DFT results

Rb5KO2Te [P4/mmm] by SevenNet-l3i5 (machine-learned potential) (remark: without LO-TO splitting) → ω_max(Γ) 240 1/cm